inverse Heusler Mn$_2$CoSi (space group F-43m, cubic) was studied in PBEsol+DMFT, where its largest lasting moment of a d shell in the paramagnet equals 2.768 μB and its largest instantaneous moment of a d shell equals 3.098 μB.

Within PBEsol+DMFT, Mg3ZnV2O8 (space group R-3m) (-1.2% uniaxial strain along [0001]) is found to have a largest lasting moment of a d shell in the paramagnet of 0.978 μB and a largest instantaneous moment of a d shell of 1.534 μB.

MnNi$_6$Cd (space group P4/mmm, tetragonal) was studied in PBEsol+DMFT, where its largest lasting moment of a d shell in the paramagnet equals 3.321 μB and its largest instantaneous moment of a d shell equals 3.534 μB.

Within PBEsol+DMFT, Co3Ga (space group Cmcm) (on the lattice of Co3Si) is found to have a largest lasting moment of a d shell in the paramagnet of 0.871 μB, a largest instantaneous moment of a d shell of 1.616 μB and a mass enhancement of the quasiparticles of 2.093.

ScCoGa$_5$ (space group P4/mmm, tetragonal) was studied in PBEsol+DMFT, where its largest lasting moment of a d shell in the paramagnet equals 0.082 μB, its largest instantaneous moment of a d shell equals 1.346 μB and its mass enhancement of the quasiparticles equals 1.102.

HfMo$_5$ (space group Cmmm, orthorhombic) was studied in PBEsol+DMFT, where its largest lasting moment of a d shell in the paramagnet equals 0.088 μB, its largest instantaneous moment of a d shell equals 1.772 μB and its mass enhancement of the quasiparticles equals 1.087.

NbCu$_3$Al$_2$ (space group P6$_3$/mmc, hexagonal) was studied in PBEsol+DMFT, where its largest lasting moment of a d shell in the paramagnet equals 0.187 μB, its largest instantaneous moment of a d shell equals 1.781 μB and its mass enhancement of the quasiparticles equals 1.098.

Within PBEsol+DMFT, VWTa₂S₈ (space group Imm2) (under an applied pressure of 0.5 GPa) is found to have a largest lasting moment of a d shell in the paramagnet of 0.329 μB, a largest instantaneous moment of a d shell of 1.814 μB and a mass enhancement of the quasiparticles of 1.089.

Within PBEsol+DMFT, AuCoS$_2$ (space group C2/c, monoclinic) is found to have a largest lasting moment of a d shell in the paramagnet of 0.028 μB, a largest instantaneous moment of a d shell of 1.275 μB and a mass enhancement of the quasiparticles of 1.152.

WMo$_2$O$_8$ (space group P-3m1, trigonal) was studied in PBEsol+DMFT, where its largest lasting moment of a d shell in the paramagnet equals 0.125 μB, its largest instantaneous moment of a d shell equals 1.594 μB and its mass enhancement of the quasiparticles equals 1.074.

Ti$_2$Ta$_2$CoAl$_7$ (space group Imm2, orthorhombic) was studied in PBEsol+DMFT, where its largest lasting moment of a d shell in the paramagnet equals 0.450 μB, its largest instantaneous moment of a d shell equals 1.633 μB and its mass enhancement of the quasiparticles equals 1.303.

Within PBEsol+DMFT, BaSrCrSnO6 (space group F-43m) is found to have a largest lasting moment of a d shell in the paramagnet of 1.979 μB and a largest instantaneous moment of a d shell of 2.314 μB.

HfMnIrSn (space group F-43m, cubic) was studied in PBEsol+DMFT, where its largest lasting moment of a d shell in the paramagnet equals 0.629 μB, its largest instantaneous moment of a d shell equals 1.912 μB and its mass enhancement of the quasiparticles equals 1.698.

Ti$_3$Cu$_5$ (space group P4/mmm, tetragonal) was studied in PBEsol+DMFT, where its largest lasting moment of a d shell in the paramagnet equals 0.388 μB, its largest instantaneous moment of a d shell equals 1.700 μB and its mass enhancement of the quasiparticles equals 1.392.

Within PBEsol+DMFT, Ru$_7$Ir (space group I4/mmm, tetragonal) (same cell size and shape as Fe$_7$Ir) is found to have a largest lasting moment of a d shell in the paramagnet of 0.199 μB, a largest instantaneous moment of a d shell of 1.562 μB and a mass enhancement of the quasiparticles of 1.244.

Ta$_3$PdIr$_2$ (space group P4/mmm, tetragonal) was studied in PBEsol+DMFT, where its largest lasting moment of a d shell in the paramagnet equals 0.010 μB, its largest instantaneous moment of a d shell equals 0.812 μB and its mass enhancement of the quasiparticles equals 1.004.

Within PBEsol+DMFT, Na$_2$LiNiH$_6$ (space group Fm-3m, cubic) is found to have a largest lasting moment of a d shell in the paramagnet of 0.124 μB, a largest instantaneous moment of a d shell of 1.005 μB and a mass enhancement of the quasiparticles of 1.147.

Within PBEsol+DMFT, Cr$_2$O (space group Pbcn, orthorhombic) is found to have a largest lasting moment of a d shell in the paramagnet of 0.609 μB, a largest instantaneous moment of a d shell of 2.180 μB and a mass enhancement of the quasiparticles of 1.680.

Ca$_2$V$_3$O$_8$ (space group C2/m, monoclinic) was studied in PBEsol+DMFT, where its largest lasting moment of a d shell in the paramagnet equals 0.995 μB and its largest instantaneous moment of a d shell equals 1.563 μB.

Within PBEsol+DMFT, Ta3Pd2 (space group I4/mmm) is found to have a largest lasting moment of a d shell in the paramagnet of 0.012 μB, a largest instantaneous moment of a d shell of 0.801 μB and a mass enhancement of the quasiparticles of 1.007.

Within PBEsol+DMFT, Fe$_2$CoMn$_3$ (space group P2/m, monoclinic) (ε$_{biax}$ = -1.5% in the (010) plane) is found to have a largest lasting moment of a d shell in the paramagnet of 0.771 μB, a largest instantaneous moment of a d shell of 2.161 μB and a mass enhancement of the quasiparticles of 1.776.

Ti$_5$C$_3$P$_2$ (space group R-3m, rhombohedral) was studied in PBEsol+DMFT, where its largest lasting moment of a d shell in the paramagnet equals 0.099 μB, its largest instantaneous moment of a d shell equals 1.544 μB and its mass enhancement of the quasiparticles equals 1.091.

Within PBEsol+DMFT, VSn$_3$S$_2$Se$_6$ (space group P2/m, monoclinic) is found to have a largest lasting moment of a d shell in the paramagnet of 1.243 μB, a largest instantaneous moment of a d shell of 2.058 μB and a mass enhancement of the quasiparticles of 1.971.

Within PBEsol+DMFT, Co$_4$Ni$_3$ (space group I4/mmm, tetragonal) is found to have a largest lasting moment of a d shell in the paramagnet of 0.939 μB, a largest instantaneous moment of a d shell of 1.662 μB and a mass enhancement of the quasiparticles of 2.405.

Within PBEsol+DMFT, Mg4NiPtS8 (space group C2/m) (+1.6% uniaxial strain along [100]) is found to have a largest lasting moment of a d shell in the paramagnet of 0.166 μB, a largest instantaneous moment of a d shell of 1.136 μB and a mass enhancement of the quasiparticles of 1.111.

RhLi$_7$ (space group Fm-3m, cubic) was studied in PBEsol+DMFT, where its largest lasting moment of a d shell in the paramagnet equals 0.038 μB, its largest instantaneous moment of a d shell equals 0.983 μB and its mass enhancement of the quasiparticles equals 1.040.

Within PBEsol+DMFT, Fe3Ge (space group Fm-3m) (-1% biaxial strain in the (110) plane) is found to have a largest lasting moment of a d shell in the paramagnet of 2.332 μB and a largest instantaneous moment of a d shell of 2.594 μB.

FeSn$_4$ (space group P4/mcc, tetragonal) was studied in PBEsol+DMFT, where its largest lasting moment of a d shell in the paramagnet equals 0.457 μB, its largest instantaneous moment of a d shell equals 1.766 μB and its mass enhancement of the quasiparticles equals 1.464.

Within PBEsol+DMFT, NbTi2O6 (space group P312) is found to have a largest lasting moment of a d shell in the paramagnet of 0.405 μB, a largest instantaneous moment of a d shell of 1.385 μB and a mass enhancement of the quasiparticles of 1.470.

Within PBEsol+DMFT, Mn2Fe3Ni2 (space group I4mm) (-3% biaxial strain in the (110) plane) is found to have a largest lasting moment of a d shell in the paramagnet of 1.230 μB, a largest instantaneous moment of a d shell of 2.216 μB and a mass enhancement of the quasiparticles of 2.080.

Cr$_2$Al (space group I4/mcm, tetragonal) was studied in PBEsol+DMFT, where its largest lasting moment of a d shell in the paramagnet equals 0.454 μB, its largest instantaneous moment of a d shell equals 2.072 μB and its mass enhancement of the quasiparticles equals 1.484.

Within PBEsol+DMFT, TaWIr3Co3 (space group Amm2) (at 10 GPa) is found to have a largest lasting moment of a d shell in the paramagnet of 0.268 μB, a largest instantaneous moment of a d shell of 1.475 μB and a mass enhancement of the quasiparticles of 1.416.